The adsorbed product of the step O-H* + SiH2(NHtBu)2 → O-SiH2(NHtBu)* + tBuNH2 on amorphous SiO2 with 4.1 OH groups/nm² (adsorbate coverage of 0.69 per nm²) was studied in r2SCAN on r2SCAN+rVV10 geometries (remark: one small patch, and a learned potential made the glass; the surface is metastable, as it has a lower form; the product may have lower forms), where its change in the vacuum energy level from the adsorbate-free to the adsorbate-covered surface equals -0.05 eV.